{"compound": "Ti₅Rh₄Al", "space_group": "P4/mmm", "method": "LDA", "lowest optical phonon at the zone centre (negative if imaginary) [cm⁻¹]": 61.09}
{"compound": "ordered Si₀.₅Ge₀.₅O₂", "space_group": "Cmmm", "method": "SevenNet-0+D3(BJ) (machine-learned potential)", "lowest optical phonon at the zone centre (negative if imaginary) [cm⁻¹]": 195.9}
{"compound": "NbTi₂O₆", "space_group": "P312", "method": "SevenNet-l3i5 (machine-learned potential)", "lowest optical phonon at the zone centre (negative if imaginary) [cm⁻¹]": 53.13}
{"compound": "Pb₂CdS₃", "space_group": "Immm", "method": "PET-OMat-S (machine-learned potential)", "lowest optical phonon at the zone centre (negative if imaginary) [cm⁻¹]": -50.89}
{"compound": "CdZnSeTe", "space_group": "R3m", "method": "SG4", "lowest optical phonon at the zone centre (negative if imaginary) [cm⁻¹]": 33.62}
{"compound": "ZrSiS", "space_group": "P4/nmm", "system": "-3% equibiaxial strain in (110)", "method": "r2SCAN", "lowest optical phonon at the zone centre (negative if imaginary) [cm⁻¹]": 137.2}
{"compound": "Ag4SrCS", "space_group": "P-6m2", "method": "MACE-MPA-0 (machine-learned potential)", "lowest optical phonon at the zone centre (negative if imaginary) [cm⁻¹]": -141.1}
{"compound": "C₂H₆N₁₀O₂", "space_group": "P1̄", "method": "rVV10", "lowest optical phonon at the zone centre (negative if imaginary) [cm⁻¹]": 64.55}